Computed values

As measured, ZrGe (Pnma) has a band gap of 0 eV (metallic, no gap). With HSEsol+SOC, we obtain for ZrGe [Cmcm] a calculated energy gap of 0.00 eV. Calculations on Bi at the S position (site 2 of 3) in orthorhombic silver orthothiophosphate (Ag3PS4) [#31] (on 1 of 16 sublattice sites) with DFT (r2SCAN) yield an energy of substitution of 2.20 eV. With DFT (PBEsol), we obtain for tetragonal Ru3CoAl4 (100) [#139] (film 10.4 angstroms in thickness) a surface formation energy of 2.55 J/m². With DFT (PBEsol), we obtain for Cu3AgGe2S6 [P1] a mixing energy relative to Cu2GeS3 and Ag2GeS3 in the Cc structure of 7.587 meV per atom. Calculations on Pb at the vanadium position in scheelite lutetium vanadate (on 1 of 4 sublattice sites) with DFT (r2SCAN) yield a total magnetization of the cell of 1 Bohr magnetons and a largest on-site spin moment of 0.188 Bohr magnetons. Calculations on tetragonal Sr5Pt2Sn [#140] with PET-OMat-S (machine-learned potential) yield an elastic stiffness constant C44 of 20.35 GPa and a VRH Poisson's ratio of 0.278. Calculations on In substituting for Sn (site 2 of 4) in Sn4S7Te [Pm] (25% In) with MS1 (remark: doubtful: the average over energy may be far from the value at the Fermi level itself, and can even change the other way) yield an electronic density of states near the Fermi level (within about 0.4 eV) of 0.221 states/eV per atom. Calculations on the (101) surface of Fe2IrAl3 [P4/mmm] (11.0 Å film) with DFT (PBEsol) yield an electronic density of states near the Fermi level (within about 0.2 eV) of 0.690 states/eV per atom, a spin polarisation in the vicinity of the Fermi level of -28.63 % and a largest on-site spin moment of 2.699 Bohr magnetons. Calculations on RbPdF6 [R-3m] with r²SCAN+rVV10 yield an electronic density of states near the Fermi level (within about 0.2 eV) of 1.251 states/eV per atom. With TASK, we obtain for tetragonal HfTaSi (001) [#139] (film 21.7 angstroms in thickness) a calculated energy gap of 0.00 eV. Calculations on a neutral interstitial H atom in cubic La3ScO [#221] (cell size N_atoms = 35) with hybrid DFT (HSE06) yield an electronic density of states near the Fermi level (within about 0.4 eV) of 0.733 states/eV per atom. Calculations on orthorhombic SnGe2 (001) [#74] (9.0 Å layer with hydrogen surface passivation) with hybrid DFT (HSE06) yield a valence band maximum below the vacuum level of 4.55 eV. With rVV10, we obtain for a sheet of Hf4Se5Te3 [Pm] (2 layers) an electronic density of states near the Fermi level (within about 0.2 eV) of 0.124 states/eV per atom. With DFT (r2SCAN), we obtain for Pt5Pd4 [Immm] a volume per atom of 15.1 Å³/atom. With r²SCAN+rVV10, we obtain for tetragonal Sc4FeIn3 [#123] a net magnetic moment μ of 0.06 Bohr magnetons per atom. With optB88-vdW, we obtain for the (101) surface of BaScAs [P4/nmm] (7.9 Å film) (remark: doubtful: it includes the strain energy of another functional's geometry) a surface formation energy of 0.87 J/m². With SOGGA, we obtain for the (101) surface of MgHf4Zr5 [P4/mmm] (9.3 Å film) (remark: doubtful: it includes the strain energy of another functional's geometry) a surface formation energy of 1.93 J/m². With HISS, we obtain for an isolated sheet of rhombohedral Ti2PSe2 [#166] (2-layer) a calculated energy gap of 0.00 eV. With HSE06+D3(BJ), we obtain for Br substituting for S (site 2 of 4) in Hf4S4SeTe3 [P3m1] (1 in 12) an energy of substitution of 0.57 eV. With rev-vdW-DF2, we obtain for Ti at the Hf position (15-fold site) in monoclinic Hf5AlSn2 [#15] (on 1 of 20 sublattice sites) an electronic density of states near the Fermi level (within about 0.4 eV) of 0.833 states/eV per atom. With MACE-MPA-0 (machine-learned potential), we obtain for monoclinic MgHgPb2S2Se2 [#10] a formation enthalpy of -0.57 eV atom⁻¹. With DFT (LDA), we obtain for tetragonal SnGe4Si [#119] a calculated energy gap of 0.00 eV. With DFT (PBEsol), we obtain for monoclinic Ba2Al3GaSe8 [#6] a bulk modulus B of 31 GPa. Calculations on cubic RuFeAl2 [#225] with PBEsol+SOC yield an electronic density of states near the Fermi level (within about 0.2 eV) of 1.041 states/eV per atom, a largest on-site spin moment of 1.075 Bohr magnetons and a maximum on-site orbital magnetic moment (absolute value) of 0.072 Bohr magnetons. With hybrid DFT (HSE06), we obtain for Pt at the Cu position in tetragonal Ti2CuSn [#123] (on 1 of 8 sublattice sites) an electronic density of states near the Fermi level (within about 0.4 eV) of 0.718 states/eV per atom. With MS0, we obtain for a neutral H interstitial in YAg6Al4 [P-6m2] (33-atom cell) an electronic density of states near the Fermi level (within about 0.4 eV) of 0.289 states/eV per atom. With hybrid DFT (HSE06), we obtain for a slab cut parallel to the (0001) plane of AcAt3 (thickness ~12 Å, Cl replacing the outermost At atoms) a valence band maximum below the vacuum level of 5.29 eV. Calculations on the (010) surface of CuGaSTe [Cc] (8.0 Å film) with hybrid DFT (HSE06) yield a calculated direct band gap of 2.408 eV. With DFT (r2SCAN), we obtain for cubic MgYPdAu [#216] a volume per atom of 19.7 Å³/atom. Calculations on trigonal ScAl5N6 [#157] with r²SCAN+D3(BJ) yield a calculated energy gap of 4.37 eV. Calculations on an isolated sheet of monoclinic NbPdTe2 [#14] (1L nanosheet) with r²SCAN+D3(BJ) yield an electronic density of states near the Fermi level (within about 0.2 eV) of 0.453 states/eV per atom. Calculations on tetragonal SrRhGa [#129] with DFT (r2SCAN) yield an a-axis lattice constant of 4.400 angstrom, a unit-cell edge length c of 7.415 angstrom, a mass density of 6.021 g/cc, a mean NN distance of 2.726 angstrom and a minimum atomic pair distance r_min of 2.510 angstrom.